DFT results

hexagonal Ti₃Pd₂PtIn₃ (No. 189)
functional: MACE-MPA-0 (machine-learned potential)
remark: doubtful: the cell and its end members may not have kept one structure
energy of mixing from TiPdIn and TiPtIn in the P-62m structure: 37.57 meV/atom